Calculated properties

compound  case  functional  remark  ΔE_ads (negative means binding) [eV]
H2S/α-Al2O3(0001) (clean surface)  undissociated, 0.73 molecules/nm²  HSE06-D3//r2SCAN+rVV10  not checked against measurements; at best metastable, as a reacted form is lower in r2SCAN+rVV10  -1.08
acetic acid adsorbed on hydroxylated monoclinic HfO2(-111), with 2.3 terminal OH, 2.3 bridging OH and 2.3 H2O per nm²  undissociated, 0.76 molecules/nm²  HSE06-D3//r2SCAN+rVV10  not checked against measurements; at best metastable, as a reacted form is lower in r2SCAN+rVV10  -1.44